Relaxed structures from a DFT study of these cases:
- tetrakis(dimethylamido)hafnium adsorbed on a full inhibitor layer of isopropanol (bound by iPrOH + OH* → C3H7O* + H2O; 5.0 per nm²) on amorphous HfO2 with 6.7 OH per nm²
- the reaction Hf(NMe2)4 → HfC8H24N4(H)* (in which the surface's O-H bond parts, with what it took from the surface in brackets; Hf(NMe2)4 = tetrakis(dimethylamido)hafnium) at a full inhibitor layer of isopropanol (bound by iPrOH + OH* → C3H7O* + H2O; 5.0 per nm²) on amorphous HfO2 with 6.7 OH per nm²
- the reaction [C3H7O]* + Hf(NMe2)4 → NMe2* + [C3H7O]Hf(NMe2)3 (Hf(NMe2)4 = tetrakis(dimethylamido)hafnium) at a full inhibitor layer of isopropanol (bound by iPrOH + OH* → C3H7O* + H2O; 5.0 per nm²) on amorphous HfO2 with 6.7 OH per nm²
- the reaction O-H* + Hf(NMe2)4 → O-Hf(NMe2)3* + HNMe2 (Hf(NMe2)4 = tetrakis(dimethylamido)hafnium) at a full inhibitor layer of isopropanol (bound by iPrOH + OH* → C3H7O* + H2O; 5.0 per nm²) on amorphous HfO2 with 6.7 OH per nm²
- tetrakis(dimethylamido)hafnium adsorbed on a full inhibitor layer of isopropanol (bound by iPrOH + OH* → C3H7O* + H2O; 5.0 per nm²), less one molecule per cell, on amorphous HfO2 with 6.7 OH per nm²
- the reaction Hf(NMe2)4 → HfC8H24N4(H)* (in which the surface's O-H bond parts, with what it took from the surface in brackets; Hf(NMe2)4 = tetrakis(dimethylamido)hafnium) at a full inhibitor layer of isopropanol (bound by iPrOH + OH* → C3H7O* + H2O; 5.0 per nm²), less one molecule per cell, on amorphous HfO2 with 6.7 OH per nm²
- the reaction O-H* + Hf(NMe2)4 → O-Hf(NMe2)3* + HNMe2 (Hf(NMe2)4 = tetrakis(dimethylamido)hafnium) at a full inhibitor layer of isopropanol (bound by iPrOH + OH* → C3H7O* + H2O; 5.0 per nm²), less one molecule per cell, on amorphous HfO2 with 6.7 OH per nm²
- the reaction [C3H7O]* + Hf(NMe2)4 → NMe2* + [C3H7O]Hf(NMe2)3 (Hf(NMe2)4 = tetrakis(dimethylamido)hafnium) at a full inhibitor layer of isopropanol (bound by iPrOH + OH* → C3H7O* + H2O; 5.0 per nm²), less one molecule per cell, on amorphous HfO2 with 6.7 OH per nm²

They can include metastable forms and reference structures, such as a clean host or a free molecule. Learned potentials proposed many of the starting structures, and made any amorphous part.

A slab (C26H74Hf29N4O63), relaxed in r2SCAN+rVV10 with the first 49 atoms held:
196
Lattice="11.0452 0 0 -0.3012 10.8186 0 0 0 35" pbc="T T F"
H 3.936 6.808 6
O 4.147 7.473 6.655
H 0.503 1.544 7.021
H 2.618 3.776 7.005
O 1.034 0.885 7.479
O 1.971 3.436 7.627
H 6.892 8.544 7.691
O 1.544 9.102 7.869
O 9.528 8.735 8.066
Hf 3.057 7.979 8.209
H 4.377 10.627 8.22
O 2.018 6.307 8.3
O 4.565 9.685 8.311
O 6.901 8.257 8.61
Hf -0.088 9.996 8.559
O 10.165 4.413 8.75
Hf 2.333 1.742 8.914
O 4.261 1.958 8.916
Hf 1.026 4.792 8.981
H 6.879 6.044 8.958
O 9.872 0.572 9.287
O 6.962 5.309 9.578
O 7.571 2.533 9.751
Hf 8.725 8.243 9.782
O 1.72 0.124 9.932
Hf 5.617 9.168 10.042
O 1.548 3.061 10.13
Hf 8.717 4.309 10.109
O 3.958 7.954 10.117
Hf 5.618 2.347 10.356
O 9.403 6.454 10.389
O 10.53 9.066 10.431
O 5.564 0.263 10.567
Hf 8.797 1.012 10.78
O 7.66 9.826 10.836
O 0.983 5.385 10.872
O 5.046 4.194 10.951
O 6.887 7.56 10.973
O 9.74 2.813 11.216
Hf 6.206 5.764 11.69
O 1.466 8.172 11.661
Hf 0.733 10.249 11.7
Hf -0.152 6.857 11.828
Hf 0.517 3.438 11.92
O 7.726 4.499 11.956
O 4.279 2.079 12.061
O 6.846 1.814 12.203
Hf 3.387 7.977 12.179
O 5.192 9.052 12.168
O 9.953 0.175 12.266
O 0.979 1.48 12.34
O 4.163 6.112 12.332
O 10.268 5.026 12.551
O 2.798 10.198 12.559
Hf 5.139 0.292 12.657
Hf 4.024 4.005 12.766
O 9.4 8.112 12.792
Hf 7.362 8.642 12.775
O 2.085 3.887 13.173
O 6.761 6.833 13.467
O 6.693 10.426 13.505
Hf 7.437 3.128 13.596
O 5.749 4.255 13.647
O 0.448 9.92 13.725
O 0.43 6.84 13.844
Hf 10.767 1.068 13.981
O -0.078 3.147 14.198
O 3.04 8.128 14.235
O 8.837 1.749 14.298
Hf 10.245 5.127 14.522
O 4.437 0.097 14.585
Hf 10.156 8.605 14.717
O 8.285 4.699 14.83
Hf 2.229 10.112 14.792
O 7.899 8.685 14.919
O 6.493 1.829 15.004
H 5.651 5.068 14.969
Hf 7.88 0.154 15.146
O 1.528 1.226 15.082
O 3.216 5.184 15.054
Hf 1.85 3.34 15.174
O 3.843 2.833 15.314
Hf 1.934 6.791 15.301
O 9.593 10.507 15.375
Hf 7.534 6.588 15.463
O 9.562 6.813 15.501
O 0.755 5.048 15.758
O 0.978 8.596 15.804
O 5.781 5.482 15.884
H 5.33 8.464 15.92
Hf 4.901 1.37 16.109
H 7.887 3.306 16.751
O 2.995 10.815 16.782
O 6.263 10.801 16.775
Hf 4.139 4.725 16.901
C 5.316 8.586 17.011
O 2.861 6.518 17.132
H 10.677 3.338 17.171
H 7.37 9.116 17.184
O 2.352 3.587 17.294
H 4.331 8.985 17.258
H 0.264 10.521 17.327
O 5.31 2.931 17.505
O 7.732 6.679 17.463
H 5.443 7.613 17.481
H 9.681 8.51 17.497
C 6.399 9.534 17.469
H 7.893 1.744 17.627
C 7.769 2.826 17.722
H 2.259 1.429 17.815
H 9.646 5.987 17.753
C 2.535 0.381 17.953
H 2.826 6.959 17.981
C 0.11 3.153 18.136
C 0.972 10.386 18.144
H 0.278 2.08 18.25
H 1.163 5.008 18.188
H 1.206 9.322 18.214
C 1.391 3.942 18.309
C 8.901 6.622 18.258
C 6.449 3.189 18.365
H 8.563 3.186 18.373
C 9.524 7.998 18.448
H 6.459 4.267 18.528
O 4.622 5.379 18.695
H 10.451 3.464 18.909
H 10.5 7.91 18.928
C 6.438 9.733 18.968
H 4.312 0.88 19.087
H 8.891 8.63 19.075
H 0.489 10.698 19.076
C 3.413 0.27 19.183
H 3.696 7.952 19.193
H 7.237 10.423 19.242
H 3.402 10.05 19.348
H 5.846 6.807 19.441
H 6.639 8.774 19.449
H 5.493 10.114 19.35
H 8.152 5.022 19.52
H 6.321 1.415 19.583
C 8.612 6.005 19.621
C 6.258 2.497 19.696
C 1.971 3.692 19.689
C 4.947 6.253 19.743
H 9.389 1.301 19.83
H 2.965 4.127 19.78
H 2.031 2.622 19.894
C 3.826 7.249 20.019
H 2.877 0.613 20.074
H 5.291 2.756 20.128
H 9.543 5.893 20.186
H 7.939 6.64 20.202
H 2.887 6.718 20.204
H 7.043 2.799 20.395
H 1.322 4.141 20.447
H 9.359 10.538 20.583
H 0.582 7.882 20.728
C 9.418 0.764 20.791
H 6.108 4.81 20.87
H 4.053 7.85 20.903
C 5.274 5.49 21.022
H 10.125 3.357 21.115
H 8.398 0.802 21.208
H 1.839 9.045 21.154
H 4.41 4.911 21.36
C 1.07 8.39 21.574
N 10.389 1.334 21.7
H 3.794 2.296 21.736
H 5.547 6.19 21.815
C 10.089 2.716 22.008
H 9.52 7.859 22.024
H 1.578 7.613 22.168
H 4.024 10.663 22.184
H 9.084 2.827 22.446
N 0.12 9.14 22.362
H 2.321 2.962 22.452
C 3.127 2.241 22.61
H 10.806 3.121 22.731
N 2.595 0.911 22.801
Hf 0.658 0.281 22.85
C 10.092 8.301 22.853
C 3.346 10.764 23.048
H 2.929 9.772 23.254
H 3.709 2.569 23.484
H 10.47 7.471 23.471
H 9.398 8.879 23.469
H 4.261 0.23 23.916
H 9.008 0.501 24.109
N 11.01 0.586 24.741
C 9.591 0.614 25.028
H 9.29 1.565 25.493
H 1.82 0.77 25.703
H 8.992 10.627 25.716
C 0.755 0.764 25.94
H 0.518 1.714 26.444
H 0.274 10.778 26.669

A slab (C26H74Hf29N4O63), relaxed in r2SCAN+rVV10 with the first 49 atoms held:
196
Lattice="11.0452 0 0 -0.3012 10.8186 0 0 0 35" pbc="T T F"
H 3.936 6.808 6
O 4.147 7.473 6.655
H 0.503 1.544 7.021
H 2.618 3.776 7.005
O 1.034 0.885 7.479
O 1.971 3.436 7.627
H 6.892 8.544 7.691
O 1.544 9.102 7.869
O 9.528 8.735 8.066
Hf 3.057 7.979 8.209
H 4.377 10.627 8.22
O 2.018 6.307 8.3
O 4.565 9.685 8.311
O 6.901 8.257 8.61
Hf -0.088 9.996 8.559
O 10.165 4.413 8.75
Hf 2.333 1.742 8.914
O 4.261 1.958 8.916
Hf 1.026 4.792 8.981
H 6.879 6.044 8.958
O 9.872 0.572 9.287
O 6.962 5.309 9.578
O 7.571 2.533 9.751
Hf 8.725 8.243 9.782
O 1.72 0.124 9.932
Hf 5.617 9.168 10.042
O 1.548 3.061 10.13
Hf 8.717 4.309 10.109
O 3.958 7.954 10.117
Hf 5.618 2.347 10.356
O 9.403 6.454 10.389
O 10.53 9.066 10.431
O 5.564 0.263 10.567
Hf 8.797 1.012 10.78
O 7.66 9.826 10.836
O 0.983 5.385 10.872
O 5.046 4.194 10.951
O 6.887 7.56 10.973
O 9.74 2.813 11.216
Hf 6.206 5.764 11.69
O 1.466 8.172 11.661
Hf 0.733 10.249 11.7
Hf -0.152 6.857 11.828
Hf 0.517 3.438 11.92
O 7.726 4.499 11.956
O 4.279 2.079 12.061
O 6.846 1.814 12.203
Hf 3.387 7.977 12.179
O 5.192 9.052 12.168
O 9.953 0.174 12.265
O 0.98 1.48 12.34
O 4.164 6.111 12.333
O 10.267 5.026 12.55
O 2.798 10.197 12.559
Hf 5.143 0.293 12.655
Hf 4.025 4.004 12.767
O 9.399 8.111 12.793
Hf 7.361 8.642 12.776
O 2.086 3.889 13.171
O 6.763 6.831 13.47
O 6.695 10.427 13.506
Hf 7.438 3.129 13.599
O 5.75 4.253 13.651
O 0.447 9.92 13.724
O 0.429 6.839 13.842
Hf 10.766 1.068 13.979
O -0.079 3.147 14.195
O 3.043 8.127 14.235
O 8.837 1.748 14.301
Hf 10.243 5.127 14.522
O 4.442 0.098 14.58
Hf 10.156 8.605 14.716
O 8.284 4.696 14.837
Hf 2.233 10.109 14.783
O 7.896 8.685 14.921
O 6.498 1.831 15.014
H 5.654 5.065 14.982
Hf 7.88 0.151 15.15
O 1.527 1.227 15.079
O 3.216 5.182 15.055
Hf 1.849 3.338 15.169
O 3.843 2.831 15.314
Hf 1.933 6.789 15.298
O 9.594 10.507 15.377
Hf 7.535 6.589 15.468
O 9.563 6.813 15.501
O 0.753 5.048 15.757
O 0.978 8.593 15.8
O 5.784 5.477 15.897
H 5.312 8.454 15.954
Hf 4.901 1.368 16.108
H 7.867 3.315 16.813
O 2.993 10.807 16.763
O 6.264 10.798 16.781
Hf 4.131 4.723 16.904
C 5.314 8.584 17.044
H 10.66 3.351 17.14
O 2.859 6.518 17.128
H 7.371 9.111 17.189
O 2.346 3.583 17.288
H 4.333 8.985 17.302
H 0.25 10.567 17.271
O 5.287 2.92 17.522
O 7.741 6.703 17.464
H 5.446 7.614 17.519
H 9.818 8.44 17.519
C 6.404 9.533 17.482
H 7.873 1.744 17.671
H 2.28 1.43 17.804
C 7.741 2.824 17.777
H 9.625 5.946 17.794
C 2.528 0.373 17.929
H 2.825 6.958 17.977
C 0.098 3.122 18.092
C 0.944 10.408 18.096
H 0.276 2.047 18.15
H 1.146 4.979 18.208
H 1.149 9.339 18.16
C 1.375 3.91 18.301
C 8.895 6.615 18.279
C 6.409 3.171 18.405
H 8.523 3.183 18.444
C 9.57 7.967 18.469
H 6.409 4.246 18.583
O 4.587 5.367 18.711
H 10.44 3.386 18.882
H 10.507 7.847 19.021
H 8.929 8.647 19.035
C 6.458 9.733 18.981
H 0.458 10.727 19.024
H 4.288 0.836 19.103
C 3.391 0.219 19.162
H 3.536 7.898 19.285
H 3.385 9.994 19.283
H 7.255 10.428 19.251
H 5.513 10.104 19.375
H 8.065 5.06 19.543
H 5.721 6.844 19.508
H 6.671 8.773 19.455
H 6.275 1.383 19.602
C 8.552 6.03 19.642
C 6.204 2.462 19.727
C 1.943 3.622 19.679
H 2.031 2.545 19.836
H 2.926 4.077 19.798
C 4.853 6.23 19.783
H 9.517 1.185 19.89
H 2.839 0.513 20.059
C 3.678 7.159 20.078
H 5.232 2.711 20.156
H 9.46 5.901 20.238
H 2.758 6.583 20.213
H 7.879 6.695 20.19
H 6.982 2.761 20.435
H 1.273 4.017 20.447
H 1.507 8.937 20.723
C 9.521 0.79 20.918
H 9.788 3.443 20.89
H 6.085 4.822 20.878
H 9.606 10.585 20.867
C 5.215 5.453 21.044
H 3.855 7.725 20.994
H 8.471 0.732 21.246
H 4.382 4.82 21.362
H 0.018 9.096 21.66
C 1.11 9.052 21.742
H 3.633 10.055 21.725
N 10.314 1.607 21.811
C 9.802 2.959 21.878
H 5.446 6.146 21.857
H 2.733 2.463 22.126
H 8.767 2.985 22.256
H 1.357 8.134 22.298
N 1.628 10.231 22.405
H 10.416 3.574 22.542
C 3.05 10.132 22.655
H 2.484 4.03 22.904
Hf 0.66 0.856 23.107
C 2.7 2.968 23.101
H 3.709 0.191 23.198
H 3.291 9.243 23.26
H 3.713 2.911 23.527
N 1.71 2.359 23.967
H 8.791 1 24.151
N 10.59 0.011 24.579
H 8.288 10.17 24.771
C 9.193 0.268 24.855
H 1.408 4.044 25.205
C 1.662 2.976 25.272
H 0.842 9.641 25.251
H 10.294 8.883 25.412
C -0.208 9.837 25.482
H 2.631 2.907 25.789
H 9.045 0.659 25.872
H 0.911 2.486 25.892
H -0.265 10.168 26.53

A slab (C26H74Hf29N4O63), relaxed in r2SCAN+rVV10 with the first 49 atoms held:
196
Lattice="11.0452 0 0 -0.3012 10.8186 0 0 0 35" pbc="T T F"
H 3.936 6.808 6
O 4.147 7.473 6.655
H 0.503 1.544 7.021
H 2.618 3.776 7.005
O 1.034 0.885 7.479
O 1.971 3.436 7.627
H 6.892 8.544 7.691
O 1.544 9.102 7.869
O 9.528 8.735 8.066
Hf 3.057 7.979 8.209
H 4.377 10.627 8.22
O 2.018 6.307 8.3
O 4.565 9.685 8.311
O 6.901 8.257 8.61
Hf -0.088 9.996 8.559
O 10.165 4.413 8.75
Hf 2.333 1.742 8.914
O 4.261 1.958 8.916
Hf 1.026 4.792 8.981
H 6.879 6.044 8.958
O 9.872 0.572 9.287
O 6.962 5.309 9.578
O 7.571 2.533 9.751
Hf 8.725 8.243 9.782
O 1.72 0.124 9.932
Hf 5.617 9.168 10.042
O 1.548 3.061 10.13
Hf 8.717 4.309 10.109
O 3.958 7.954 10.117
Hf 5.618 2.347 10.356
O 9.403 6.454 10.389
O 10.53 9.066 10.431
O 5.564 0.263 10.567
Hf 8.797 1.012 10.78
O 7.66 9.826 10.836
O 0.983 5.385 10.872
O 5.046 4.194 10.951
O 6.887 7.56 10.973
O 9.74 2.813 11.216
Hf 6.206 5.764 11.69
O 1.466 8.172 11.661
Hf 0.733 10.249 11.7
Hf -0.152 6.857 11.828
Hf 0.517 3.438 11.92
O 7.726 4.499 11.956
O 4.279 2.079 12.061
O 6.846 1.814 12.203
Hf 3.387 7.977 12.179
O 5.192 9.052 12.168
O 9.95 0.173 12.267
O 0.977 1.478 12.339
O 4.161 6.111 12.33
O 10.268 5.026 12.55
O 2.799 10.198 12.558
Hf 5.139 0.293 12.657
Hf 4.023 4.008 12.764
O 9.4 8.11 12.792
Hf 7.361 8.643 12.776
O 2.086 3.879 13.171
O 6.76 6.833 13.468
O 6.692 10.426 13.506
Hf 7.436 3.126 13.601
O 5.747 4.251 13.65
O 0.448 9.919 13.724
O 0.43 6.839 13.842
Hf 10.766 1.067 13.979
O -0.079 3.146 14.199
O 3.044 8.127 14.234
O 8.837 1.748 14.302
Hf 10.245 5.127 14.522
O 4.437 0.1 14.584
Hf 10.158 8.603 14.716
O 8.284 4.696 14.832
Hf 2.23 10.112 14.79
O 7.898 8.685 14.919
O 6.495 1.827 15.011
H 5.652 5.062 14.971
O 3.216 5.174 15.046
Hf 7.88 0.149 15.149
O 1.53 1.225 15.078
Hf 1.851 3.34 15.176
O 3.842 2.83 15.337
Hf 1.939 6.788 15.296
O 9.595 10.505 15.375
Hf 7.532 6.584 15.463
O 9.56 6.811 15.499
O 0.756 5.049 15.756
O 0.981 8.591 15.802
O 5.782 5.476 15.887
H 5.325 8.456 15.926
Hf 4.904 1.362 16.117
H 7.898 3.308 16.789
O 2.992 10.81 16.777
O 6.261 10.793 16.778
Hf 4.141 4.713 16.901
C 5.313 8.578 17.017
O 2.874 6.513 17.12
H 10.675 3.37 17.167
H 7.368 9.108 17.19
O 2.344 3.591 17.298
H 4.33 8.977 17.267
H 0.25 10.554 17.279
O 5.308 2.918 17.522
O 7.73 6.684 17.463
H 5.44 7.604 17.487
H 9.717 8.477 17.474
C 6.397 9.525 17.474
H 7.878 1.729 17.632
C 7.767 2.809 17.749
H 2.262 1.442 17.793
H 9.628 5.958 17.773
C 2.52 0.389 17.935
H 2.848 6.961 17.966
C 0.096 3.186 18.138
C 0.943 10.415 18.109
H 1.177 5.024 18.198
H 1.159 9.348 18.192
H 0.244 2.112 18.263
C 1.389 3.955 18.314
C 8.894 6.618 18.264
H 8.558 3.144 18.417
C 6.444 3.172 18.389
C 9.548 7.982 18.432
H 6.451 4.249 18.558
O 4.609 5.37 18.7
H 10.436 3.52 18.9
H 10.524 7.878 18.912
C 6.43 9.722 18.974
H 0.448 10.746 19.028
H 4.289 0.859 19.095
H 8.932 8.639 19.05
C 3.377 0.265 19.178
H 3.628 7.943 19.206
H 7.221 10.42 19.254
H 3.345 10.04 19.351
H 5.479 10.09 19.354
H 8.11 5.056 19.549
H 5.778 6.826 19.481
H 6.641 8.763 19.452
H 6.304 1.39 19.597
C 8.583 6.034 19.636
C 6.252 2.472 19.717
C 1.966 3.689 19.695
H 2.98 4.077 19.772
C 4.887 6.247 19.759
H 9.547 0.987 19.912
H 1.977 2.619 19.911
C 3.736 7.218 20.016
H 2.834 0.618 20.058
H 2.8 6.665 20.144
H 5.29 2.736 20.156
H 9.504 5.921 20.216
H 7.91 6.691 20.194
H 7.043 2.763 20.413
H 1.347 4.175 20.455
H 9.506 10.281 20.778
C 9.557 0.519 20.91
H 6.046 4.811 20.896
H 3.912 7.798 20.925
H 10.208 3.126 21.045
C 5.206 5.486 21.041
H 1.021 9.253 20.996
H -0.212 8.002 21.195
H 8.525 0.571 21.296
H 4.343 4.903 21.372
H 3.716 2.333 21.705
C 0.644 8.485 21.688
N 10.496 1.164 21.8
H 5.468 6.189 21.837
H 1.439 7.732 21.793
H 4.184 10.797 21.777
C 10.164 2.56 21.987
H 9.147 2.686 22.393
C 3.183 2.134 22.646
H 2.319 2.807 22.677
H 10.854 3.038 22.691
C 3.605 10.675 22.706
N 2.77 0.751 22.754
H 3.277 9.634 22.764
Hf 0.809 0.247 23.04
N 0.279 9.058 22.967
H 4.599 0.037 23.541
H 3.857 2.421 23.469
H 9.93 7.562 23.493
C -0.219 8.064 23.887
H 0.531 7.282 24.079
H 9.34 0.765 24.47
H 10.567 8.526 24.84
N 0.349 0.9 24.904
C 10.005 1.067 25.285
H 9.775 2.116 25.53
H 2.287 1.232 25.625
C 1.25 1.339 25.947
H 9.75 0.462 26.167
H 1.081 2.395 26.209
H 1.117 0.755 26.869

A slab (C18H50Hf28O63), relaxed in r2SCAN+rVV10 with the first 49 atoms held:
159
Lattice="11.0452 0 0 -0.3012 10.8186 0 0 0 30" pbc="T T F"
H 3.936 6.808 6
O 4.147 7.473 6.655
H 0.503 1.544 7.021
H 2.618 3.776 7.005
O 1.034 0.885 7.479
O 1.971 3.436 7.627
H 6.892 8.544 7.691
O 1.544 9.102 7.87
O 9.528 8.735 8.066
Hf 3.057 7.979 8.209
H 4.377 10.627 8.22
O 2.018 6.307 8.3
O 4.565 9.685 8.312
O 6.901 8.257 8.61
Hf -0.088 9.996 8.559
O 10.165 4.413 8.75
Hf 2.333 1.742 8.914
O 4.261 1.958 8.916
Hf 1.026 4.792 8.981
H 6.879 6.044 8.958
O 9.872 0.572 9.287
O 6.962 5.309 9.578
O 7.571 2.533 9.751
Hf 8.725 8.243 9.782
O 1.72 0.124 9.932
Hf 5.617 9.168 10.042
O 1.548 3.061 10.13
Hf 8.717 4.309 10.109
O 3.958 7.954 10.117
Hf 5.618 2.347 10.356
O 9.403 6.454 10.389
O 10.53 9.066 10.431
O 5.564 0.263 10.567
Hf 8.797 1.012 10.78
O 7.66 9.826 10.836
O 0.983 5.385 10.872
O 5.046 4.194 10.951
O 6.887 7.56 10.973
O 9.74 2.813 11.216
Hf 6.206 5.764 11.69
O 1.466 8.172 11.661
Hf 0.733 10.249 11.7
Hf -0.152 6.857 11.828
Hf 0.517 3.438 11.92
O 7.726 4.499 11.956
O 4.279 2.079 12.061
O 6.846 1.814 12.203
Hf 3.387 7.977 12.179
O 5.192 9.052 12.168
O 9.962 0.183 12.262
O 0.995 1.49 12.351
O 4.167 6.116 12.35
O 10.264 5.028 12.554
O 2.792 10.205 12.564
Hf 5.147 0.294 12.654
Hf 4.037 3.969 12.813
O 9.4 8.118 12.795
Hf 7.361 8.648 12.772
O 2.073 3.983 13.168
O 6.774 6.841 13.47
O 6.702 10.435 13.501
Hf 7.447 3.149 13.581
O 5.78 4.3 13.647
O 0.445 9.927 13.725
O 0.424 6.847 13.843
Hf 10.767 1.073 13.984
O -0.068 3.152 14.189
O 3.036 8.131 14.235
O 8.84 1.763 14.307
Hf 10.252 5.134 14.524
O 4.463 0.053 14.581
Hf 10.15 8.618 14.715
O 8.293 4.711 14.837
Hf 2.235 10.111 14.781
O 7.897 8.693 14.921
O 6.489 1.852 14.977
O 3.835 2.779 14.988
H 5.639 5.108 15.005
Hf 7.872 0.17 15.148
O 1.513 1.231 15.097
Hf 1.862 3.336 15.139
O 3.238 5.213 15.133
Hf 1.919 6.804 15.292
O 9.588 10.516 15.378
Hf 7.547 6.608 15.459
O 9.575 6.823 15.512
O 0.766 5.046 15.753
O 0.978 8.607 15.798
O 5.778 5.532 15.912
Hf 4.861 1.439 16.02
H 5.276 8.509 16.027
H 7.842 3.365 16.673
O 3.306 0.03 16.753
O 6.547 0.056 16.767
Hf 4.125 4.881 16.976
H 10.725 3.297 17.118
C 5.312 8.661 17.113
O 2.43 3.567 17.243
O 2.798 6.599 17.165
H 7.367 9.194 17.168
H 0.296 10.497 17.326
O 5.241 3.025 17.425
H 4.337 9.059 17.396
O 7.714 6.744 17.461
H 9.864 8.382 17.519
C 6.411 9.628 17.488
H 7.854 1.842 17.611
H 5.479 7.702 17.601
C 7.72 2.924 17.66
H 2.269 1.418 17.833
H 9.554 5.911 17.843
C 2.562 0.373 17.941
H 2.726 7.085 17.986
H 0.351 1.985 18.105
C 0.172 3.059 18.063
C 1.012 10.36 18.136
H 1.194 4.923 18.174
H 1.253 9.297 18.188
C 6.391 3.302 18.279
H 8.503 3.326 18.302
C 1.445 3.861 18.269
C 8.845 6.623 18.3
H 6.407 4.383 18.415
C 9.578 7.946 18.475
O 4.565 5.521 18.782
H 10.517 3.315 18.86
H 4.343 0.899 19.047
H 10.499 7.796 19.046
H 8.96 8.667 19.014
C 6.531 9.861 18.98
C 3.47 0.255 19.149
H 0.533 10.654 19.075
H 7.348 10.551 19.201
H 3.353 7.986 19.341
H 3.502 10.044 19.278
H 5.611 10.254 19.405
H 6.269 1.562 19.541
H 6.752 8.909 19.466
C 6.196 2.645 19.629
C 2.024 3.594 19.647
H 7.915 5.133 19.571
H 5.58 7.056 19.635
C 8.446 6.079 19.665
H 2.156 2.525 19.816
H 2.987 4.088 19.766
C 4.74 6.389 19.873
H 2.945 0.551 20.059
H 5.228 2.907 20.055
C 3.503 7.246 20.131
H 2.612 6.618 20.22
H 7.793 6.785 20.184
H 6.978 2.972 20.319
H 9.332 5.918 20.286
H 1.341 3.976 20.41
H 5.993 5.003 20.962
C 5.105 5.608 21.129
H 3.614 7.812 21.058
H 4.286 4.95 21.43
H 5.309 6.297 21.952
